With HSE, we obtain for BaO (barium monoxide) [F-43m, No. 216] a theoretical energy gap of 3.49 eV. When BaO (Fm-3m) is measured, the band gap is 4.2 eV (single crystal). Calculations on ordered Hf0.5Zr0.5SeTe [P3m1, No. 156] with optB88-vdW yield a theoretical energy gap of 0.00 eV.